Calculated properties

Compound  Symmetry  Case  Theory  Remark  Result
hydroxylated monoclinic ZrO2(-111) surface (4.5 bridging OH/nm²)  -  N atom (bonded to H and 2 C; donating an H bond to O) of intact adsorbed pyrrole, coverage 0.75 per nm²  HSE06 ΔSCF on r²SCAN+rVV10 geometries  its lab check passed, but had no case like this  N 1s binding energy (referenced to the vacuum level of the adsorbate-free surface, calibrated to one measured line) 404.83 eV
thermal ALD of Ir on Ir(100) from Ir(EtCp)(cod), then H2  -  doses: 10 Pa for 2 s then 100 Pa for 10 s, with 5 s purges, cod: 1,5-cyclooctadiene  a mean-field microkinetic model on r²SCAN+rVV10//rev-vdW-DF2 (worse than guessing on published processes)  this model missed its lab check; the model has no sink for the precursor's carbon, so any that stays limits growth; self-limited growth  net Ir atom uptake per ALD cycle at 300 °C 0.26 atoms/nm²; net Ir atom uptake per ALD cycle at 400 °C 0.85 atoms/nm²
F diffusion along the Σ13 (510)[001] symmetric tilt grain boundary in bcc W  -  -  r²SCAN  this method missed its lab check  Q = E_f + E_m along [001] (E_f = 0 if no defect must form) 0.72 eV; Q = E_f + E_m along [1-50] (E_f = 0 if no defect must form) 3.71 eV; activation energy in the easiest direction minus the bulk value -0.24 eV; difference between grain-boundary and bulk activation energies plus segregation energy (lowest-barrier direction) -3.94 eV
a-In–Ga–Zn–O with cation ratio In:Ga:Zn = 1:1:2  -  H on metal at an O vacancy holding two H (charge +2)  r²SCAN  such values missed their lab check, which had only other elements; a learned potential made the glass; some sites include a lasting rearrangement of the glass  average absolute value of C_Q(²H) across 8 sites 0.047 MHz; smallest absolute ²H quadrupole coupling constant C_Q among 8 sites 0.032 MHz; max. absolute ²H QCC (C_Q, 8 sites) 0.066 MHz; standard deviation (1σ) of the magnitude of the ²H quadrupolar coupling constant C_Q over 8 sites 0.012 MHz
Co cluster (n = 3) deposited on α-cristobalite SiO2(101) with 4.9 Q³ (single) silanols per nm²  -  unreacted with the surface  rev-vdW-DF2  the same calculation in r2SCAN+rVV10 missed its lab check; may include a change of the surface itself; rests on an intact structure that is metastable against reacting with the surface  E(heaped or upright) − E(flat-lying) -0.30 eV
fluorinated bixbyite Y2O3(111) slab with 3.1 bridge-site F atoms per nm² of surface  -  surface Y atom (bonded to 5 O, and to 2 O of the adsorbate; 1.4 Å below the adsorbate-free surface's top heavy atom) beside reacted acetylacetone (enol) (split into C5H7O2 (on Y) and H (on O)), coverage 0.52 per nm²  PBEsol ΔSCF on r²SCAN+rVV10 geometries  its lab check passed, but had no case like this; other products may be lower; less sure for a transition metal in a compound  Y 3d5/2 CLS relative to the substrate component 0.46 eV
rutile SnO2  P42/mnm  Ga on Sn's site next to Ta on Sn's site, charge +1, spin 1/2, about Cs symmetry  HSE  -  combined contribution of all gallium atoms to the net spin magnetisation -0.01 electrons; combined contribution of all oxygen atoms to the net spin magnetisation 1.02 electrons; combined contribution of all tin atoms to the net spin magnetisation -0.01 electrons; combined contribution of all tantalum atoms to the net spin magnetisation 0.00 electrons
rutile TiO2  -  substitutional Ir on the Ti site (IrTi), charge +3, spin 1, about D2h symmetry, nucleus: O with 3 Ti at 1.93 to 2.01 Å, 3.5 Å from the atom with the most spin, mean of 4 alike  HSE  the ground state is unsure; the sign means little, as η is near 1  ¹⁷O C_Q -1.44 MHz; quadrupolar asymmetry parameter η_Q 0.92
α-GaN  -  substitutional Ca on the Ga site neighboring substitutional Be on the Ga site (CaGa–BeGa), net spin 1 μB at charge +1 and 0 μB at charge 0  DD-r²SCAN  -  transition level ε(+/0) measured from the VBM 0.66 eV; transition level ε(+/0) measured down from the CBM 3.03 eV
gas-phase reaction Ga(allyl) → Ga + allyl  -  -  a collision-limit estimate on CCSD(T)//PBE0-D3(BJ)  not checked against measurements; the program warned about an electronic state  log10 of the upper-bound first-order rate constant (s⁻¹) in the high-pressure limit at 400 °C -1.0
non-crystalline In-Ga oxide of metal composition In:Ga = 2:1  -  O atom (neighbours Ga at 2.01 Å (which has 5 O), In at 2.14 Å (5 O), In at 2.15 Å (6 O), In at 2.37 Å (6 O)), defect-free, quenched sample 4  HSE06 ΔSCF on r²SCAN geometries  not checked against measurements; a learned potential made the glass  O 1s XPS binding energy shift vs. the mean over O atoms in the defect-free film -0.13 eV
CuAu-I ordered In0.5Ga0.5As  -  S diffusing interstitially, an ordered alloy, path: the lowest for long-range travel within one plane, charge 0  r²SCAN  a rival form or path lies close; not checked against measurements  migration volume (positive if pressure raises the barrier) 3.0 Å3; strain derivative of the migration barrier for biaxial strain in the (001) plane (tensile positive) -72 meV/%; lower limit over orientations of the change in hopping barrier per unit tensile strain, uniaxially stressed along [100] of the tetragonal cell -84 meV/%; upper limit over orientations of the change in hopping barrier per unit tensile strain, uniaxially stressed along [100] of the tetragonal cell 13 meV/%
layered hexagonal (held flat) AlN with Mg on 25% of the cation sites and Ge on 25% of the cation sites  -  stress-free, one quasi-random Al24Mg12Ge12N48 cell  r²SCAN+rVV10  -  effective coordination number of nitrogen 4.3; average length of bonds to N 1.965 Å
amorphous In-Zn oxide (In:Zn = 1:2)  -  O atom (bonded to 4 Zn; 3.18 Å from the defect) at an O vacancy (charge +2; the missing O was bonded to 2 In and 2 Zn; nearest metals Zn at 2.1 Å, Zn at 2.3 Å, In at 2.4 Å, In at 2.4 Å and Zn at 2.8 Å)  r²SCAN  not checked against measurements; a learned potential made the glass; includes a lasting rearrangement of the glass; without the cell's charged background, about 0.2 eV higher per unit of positive charge; with the core hole its sign may differ  O 1s binding energy shift in the initial-state approximation, relative to the O mean in the pristine film -0.32 eV; change in the atom's initial-state O 1s binding energy on introducing the defect -0.03 eV
a-In–Ga–Zn–O with cation ratio In:Ga:Zn = 3:1:1  -  Zn atom (bonded to 4 O; 3.23 Å from the defect) at interstitial H (charge +1; as a hydroxyl; nearest metals In at 2.6 Å, In at 2.6 Å, In at 2.6 Å, Ga at 2.7 Å and In at 2.8 Å)  LAK on r²SCAN geometries  such values missed their lab check; a learned potential made the glass; includes a lasting rearrangement of the glass  ⁶⁷Zn quadrupole coupling constant (C_Q) 9.7 MHz
initially unpassivated ruthenium (10-10) surface with chlorine adsorbed to an areal density of 8.7 atoms/nm²  -  reaction Cl(g) → Cl(surface), 0.92 nm² cell  r²SCAN+rVV10  this method missed its lab check; r2SCAN+rVV10's magnetism here may be an artefact  cumulative average reaction energy up to this coverage, starting from zero -3.91 eV